Simulation summary

Compound	System	Method	Remark	Result
clean β-Si3N4(0001) slab	Si atom (bonded to 4 Cl, and to N of the surface) of intact adsorbed SiCl4, coverage = 0.67/nm2	r2SCAN ΔSCF on r2SCAN+rVV10 geometries	not checked against measurements; the surface is metastable, as it has a lower form; at best metastable, as a reacted form is lower; less sure, as electrons probably drifted into a level that the hole pulls down	Si 2p3/2 core-level shift with respect to Si bound to 4 Cl atoms in gaseous SiCl4 -0.38 eV; final-state effect on the Si 2p3/2 core-electron binding energy shift from Si bonded to 4 Cl in gaseous SiCl4 -1.92 eV
RuAl(110) (clean surface)	Si atom (bonded to 2 H and 2 N, and to 2 Ru of the surface) of intact adsorbed SiH2(NMe2)2, coverage = 1.00/nm2	r2SCAN ΔSCF on r2SCAN+rVV10 geometries	not checked against measurements; at best metastable, as a reacted form is lower	core-level Si 2p3/2 binding-energy shift (relative to Si bonded to 2 H and 2 N in gaseous SiH2(NMe2)2, after adding the adsorbate-free surface's work function) -1.60 eV; initial-state part of the Si 2p3/2 shift (relative to Si bonded to 2 H and 2 N in gaseous SiH2(NMe2)2, after adding the adsorbate-free surface's work function) 1.09 eV; final-state (screening) part of the Si 2p3/2 shift (relative to Si bonded to 2 H and 2 N in gaseous SiH2(NMe2)2, after adding the adsorbate-free surface's work function) -2.69 eV
Ru(0001) surface with a 1/4 ML p(2×2) oxygen adlayer in hcp hollow sites	Si atom (bonded to H and 3 N) of intact adsorbed SiH(NMe2)3, coverage = 0.99/nm2	PBEsol ΔSCF on r2SCAN+rVV10 geometries	not checked against measurements; at best metastable, as a reacted form is lower	core-level Si 2p3/2 binding-energy shift (relative to Si bonded to H and 3 N in gaseous SiH(NMe2)3, after adding the adsorbate-free surface's work function) 0.52 eV
bare (110)-oriented tungsten surface	Si atom (in C3H7Si; bonded to C, and to 4 W of the surface) of reacted Si(nPr)Cl3 (split into C3H7Si (on W) and 3 × Cl (on W)), coverage = 0.88/nm2	r2SCAN ΔSCF on r2SCAN+rVV10 geometries	not checked against measurements; other products may be lower	core-level Si 2p3/2 binding-energy shift (relative to Si bonded to C and 3 Cl in gaseous Si(nPr)Cl3, after adding the adsorbate-free surface's work function) -5.33 eV; initial-state part of the Si 2p3/2 shift (relative to Si bonded to C and 3 Cl in gaseous Si(nPr)Cl3, after adding the adsorbate-free surface's work function) -2.06 eV; final-state (screening) part of the Si 2p3/2 shift (relative to Si bonded to C and 3 Cl in gaseous Si(nPr)Cl3, after adding the adsorbate-free surface's work function) -3.27 eV
OH-terminated α-cristobalite SiO2(101) bearing 4.9 single Si–OH groups per square nanometer	Si atom (in C4H11NSi; bonded to H and N, and to O of the surface) of the adsorbed product of the step O-SiH2(NEt2)* + H → O-SiH(NEt2)* + H2 (earlier: SiH2(NEt2)2 binds at O-H and loses NEt2 as HNEt2), coverage = 0.61/nm2	r2SCAN ΔSCF on r2SCAN+rVV10 geometries	not checked against measurements; the product may have lower forms	core-level Si 2p3/2 binding-energy shift (relative to Si bonded to 2 H and 2 N in gaseous SiH2(NEt2)2) 0.94 eV; initial-state part of the Si 2p3/2 shift (relative to Si bonded to 2 H and 2 N in gaseous SiH2(NEt2)2) 1.67 eV; final-state (screening) part of the Si 2p3/2 shift (relative to Si bonded to 2 H and 2 N in gaseous SiH2(NEt2)2) -0.73 eV
Ir(111), with a quarter layer of O in fcc hollows (2×2)	Si atom (in Cl3Si; bonded to 3 Cl, and to O of the surface) of reacted SiCl4 (split into Cl3Si (on Ir and O) and Cl (on Ir)), coverage 0.98 per nm²	r2SCAN ΔSCF on r2SCAN+rVV10 geometries	not checked against measurements; other products may be lower	shift in Si 2p3/2 core ionisation energy (binding energy plus adsorbate-free surface work function) relative to silicon attached to 4 Cl in SiCl4 gas -2.34 eV; initial-state Si 2p3/2 binding energy shift (vs. Si bound to 4 Cl in gaseous SiCl4, work function of the adsorbate-free surface added) -0.40 eV; Si 2p3/2 binding-energy shift due to final-state effects, relative to silicon bonded to 4 chlorine atoms in gaseous SiCl4, after adding the work function of the surface without adsorbates -1.94 eV
NiAl(110) (clean surface)	Si atom (bonded to 2 Ni and Al of the surface) of reacted SiI4 (split into Si (on Al and Ni) and 4 × I (on Al and Ni)), coverage = 1.08/nm2	r2SCAN ΔSCF on r2SCAN+rVV10 geometries	not checked against measurements; other products may be lower	shift in Si 2p3/2 core ionisation energy (binding energy plus adsorbate-free surface work function) relative to silicon attached to 4 I in SiI4 gas -5.39 eV; initial-state Si 2p3/2 binding energy shift (vs. Si bound to 4 I in gaseous SiI4, work function of the adsorbate-free surface added) -2.57 eV; Si 2p3/2 binding-energy shift due to final-state effects, relative to silicon bonded to 4 iodine atoms in gaseous SiI4, after adding the work function of the surface without adsorbates -2.82 eV
hydroxyl-covered (0001) face of alpha-Al2O3 bearing 15.3 bridged OH groups per square nanometre	Si atom (in SiH3; bonded to 3 H, and to O of the surface) of the adsorbed product of the step O-H* + Si2H6 → O-SiH3* + SiH4, coverage = 0.73/nm2	PBEsol ΔSCF on r2SCAN+rVV10 geometries	not checked against measurements; the product may have lower forms	chemical shift ΔEb of the silicon 2p3/2 binding energy relative to silicon bonded to 3 hydrogen atoms and to silicon in Si2H6 vapour -1.12 eV
amorphous InGaZnO4 with a surface OH density of 6.9 nm⁻²	Si atom (in Cl5Si2; bonded to 2 Cl and Si, and to O of the surface) of the adsorbed product of the step O-H* + Si2Cl6 → O-Si(SiCl3)Cl2* + HCl (SiCl3 = trichlorosilyl), coverage = 0.86/nm2	PBEsol ΔSCF on r2SCAN+rVV10 geometries	not checked against measurements; one small patch, and a learned potential made the glass; the surface is metastable, as it has a lower form; the product may have lower forms	chemical shift ΔEb of the silicon 2p3/2 binding energy relative to silicon bonded to 3 chlorine atoms and to silicon in Si2Cl6 vapour -1.86 eV
bare CoSi2(111), ending in a Si-Co-Si trilayer	Si atom (bonded to 2 Cl, and to Co and Si of the surface) of intact adsorbed SiCl2, coverage 0.91 per nm²	RPBE ΔSCF on r2SCAN+rVV10 geometries	not checked against measurements	shift in Si 2p3/2 core ionisation energy (binding energy plus adsorbate-free surface work function) relative to silicon attached to 2 Cl in SiCl2 gas -3.34 eV
bare (110)-oriented molybdenum surface	Si atom (bonded to 4 O, and to Mo of the surface) of intact adsorbed Si(OEt)4, coverage = 0.89/nm2	PBEsol ΔSCF on r2SCAN+rVV10 geometries	not checked against measurements; partly dissociated, with a bond stretched by over 18%	core-level Si 2p3/2 binding-energy shift (relative to Si bonded to 4 O in gaseous Si(OEt)4, after adding the adsorbate-free surface's work function) -1.13 eV
hydroxyl-covered monoclinic HfO2(-111) with OH densities of 2.3 nm⁻² (terminal) and 2.3 nm⁻² (bridging)	Si atom (bonded to N and 3 C; one of 2 alike) of intact adsorbed SiMe3(NHSiMe3), coverage = 0.76/nm2	r2SCAN ΔSCF on r2SCAN+rVV10 geometries	not checked against measurements	core-level Si 2p3/2 binding-energy shift (relative to Si bonded to N and 3 C in gaseous SiMe3(NHSiMe3)) -0.05 eV; initial-state part of the Si 2p3/2 shift (relative to Si bonded to N and 3 C in gaseous SiMe3(NHSiMe3)) 1.03 eV; final-state (screening) part of the Si 2p3/2 shift (relative to Si bonded to N and 3 C in gaseous SiMe3(NHSiMe3)) -1.08 eV
bare (111)-oriented rhodium surface	Si atom (in SiH; bonded to H, and to 3 Rh of the surface; one of 2 alike) of reacted Si2H6 (split into H2Si2 (on Rh) and 4 × H (on Rh)), coverage = 1.01/nm2	r2SCAN ΔSCF on r2SCAN+rVV10 geometries	not checked against measurements; other products may be lower	vacuum-referenced Si 2p3/2 binding-energy shift (work function of the adsorbate-free surface added) vs. gas-phase Si2H6 (Si bonded to 3 H and Si) -2.21 eV; ΔBE_initial(Si 2p3/2) vs Si bonded to 3 H and Si in gas-phase Si2H6 (adsorbate-free surface WF added) 1.25 eV; core-hole relaxation part of the work-function-corrected ΔEB(Si 2p3/2) w.r.t. Si attached to 3 H and Si in gas-phase Si2H6 (adsorbate-free surface's φ added) -3.46 eV
pristine monoclinic ZrO2(-111)	Si atom (bonded to 2 N and 2 C) of intact adsorbed SiMe2(NMe2)2, coverage = 0.75/nm2	r2SCAN ΔSCF on r2SCAN+rVV10 geometries	not checked against measurements	Si 2p3/2 core-level shift relative to Si bonded to 2 N and 2 C in gas-phase SiMe2(NMe2)2 0.82 eV; initial-state part of the Si 2p3/2 shift (relative to Si bonded to 2 N and 2 C in gaseous SiMe2(NMe2)2) 1.94 eV; final-state (screening) part of the Si 2p3/2 shift (relative to Si bonded to 2 N and 2 C in gaseous SiMe2(NMe2)2) -1.12 eV
bare Si0.5Ge0.5(100), with buckled dimers (p(2×2))	Si atom (in Cl2HSi; bonded to H and 2 Cl, and to Ge of the surface) of reacted SiHCl3 (split into Cl2HSi (on Ge) and Cl (on Si)), coverage 0.82 per nm²	PBEsol ΔSCF on r2SCAN+rVV10 geometries	not checked against measurements; one random arrangement of the alloy; other products may be lower	shift in silicon 2p3/2 binding energy from that of silicon bonded to H and 3 Cl in SiHCl3 vapour -2.84 eV
Si(100)-(2×1), with one H on each dimer atom	Si atom (bonded to 3 H) of intact adsorbed SiH2, coverage 0.85 per nm²	PBEsol ΔSCF on r2SCAN+rVV10 geometries	not checked against measurements; at best metastable, as a reacted form is lower	Si 2p3/2 core-level shift with respect to Si bound to 2 H atoms in gaseous SiH2 -4.15 eV
Ge(100)-(2×1), with one H on each dimer atom	Si atom (in C3H9Si; bonded to 3 C, and to Ge of the surface) of the adsorbed product of the step Ge-H* + SiMe3(NMe2) → Ge-SiMe3* + HNMe2, coverage 0.78 per nm²	HSE06 ΔSCF on r2SCAN+rVV10 geometries	not checked against measurements; the product may have lower forms	Si 2p3/2 CLS (reference: Si bonded to N and 3 C in SiMe3(NMe2) vapor) -1.37 eV
bare MgO(100)	Si atom (bonded to 3 H and N, and to O of the surface) of intact adsorbed trisilylamine, coverage 0.71 per nm²	PBEsol ΔSCF on r2SCAN+rVV10 geometries	not checked against measurements; at best metastable, as a reacted form is lower	Si 2p3/2 XPS chemical shift vs. the Si atom bonded to 3 H and N in the free SiH3(NSi2H6) molecule -1.64 eV
bare (111)-oriented copper surface	Si atom (in Cl5Si2; bonded to 2 Cl and Si, and to 3 Cu of the surface) of reacted Si2Cl6 (split into Cl5Si2 (on Cu) and Cl (on Cu)), coverage = 1.14/nm2	PBEsol ΔSCF on r2SCAN+rVV10 geometries	not checked against measurements; other products may be lower	vacuum-referenced Si 2p3/2 binding-energy shift (work function of the adsorbate-free surface added) vs. gas-phase Si2Cl6 (Si bonded to 3 Cl and Si) -3.15 eV
AlN(10-10) with one NH2 on each surface Al atom and one H on each surface N atom	Si atom (in ClH2Si; bonded to 2 H and Cl, and to 2 N of the surface) of the adsorbed product of the step N-H* + SiH2Cl2 → N-SiH2Cl* + HCl, coverage = 1.08/nm2	HSE06 ΔSCF on r2SCAN+rVV10 geometries	not checked against measurements; the product may have lower forms	binding-energy shift ΔEB of the Si 2p3/2 level from that of Si bound to 2 H and 2 Cl in gaseous SiH2Cl2 -3.70 eV
bare (0001)-oriented cobalt surface	Si atom (in Cl2Si; bonded to 2 Cl, and to 3 Co of the surface) of reacted Si2Cl6 (split into Cl3Si2 (on Co) and 3 × Cl (on Co)), coverage = 1.19/nm2	PBEsol ΔSCF on r2SCAN+rVV10 geometries	not checked against measurements; other products may be lower	vacuum-referenced Si 2p3/2 binding-energy shift (work function of the adsorbate-free surface added) vs. gas-phase Si2Cl6 (Si bonded to 3 Cl and Si) -3.22 eV
clean anatase TiO2(101) surface	Si atom (in C3H9Si; bonded to 3 C, and to O of the surface) of reacted SiMe3Cl (split into C3H9Si (on O) and Cl (on Ti)), coverage = 0.86/nm2	PBEsol ΔSCF on r2SCAN+rVV10 geometries	not checked against measurements; other products may be lower	Si 2p3/2 CLS (ref.: Si bonded to 3 C and 1 Cl in gas-phase TMSCl) -0.69 eV
TiN(100) (clean surface)	Si atom (bonded to 2 H, and to Ti of the surface) of intact adsorbed SiH2I2, coverage = 0.86/nm2	r2SCAN ΔSCF on r2SCAN+rVV10 geometries	not checked against measurements; partly dissociated, with a bond stretched by over 18%	Si 2p3/2 core-level shift relative to Si bonded to 2 H and 2 I in gas-phase SiH2I2 after adding the work function of the adsorbate-free surface -5.55 eV; initial-state term of the Si 2p3/2 BE shift against Si with bonds to 2 H and 2 I in SiH2I2 vapour, after addition of the work function of the surface without the adsorbate -3.35 eV; final-state (screening) part of the Si 2p3/2 shift (relative to Si bonded to 2 H and 2 I in gaseous SiH2I2, after adding the adsorbate-free surface's work function) -2.20 eV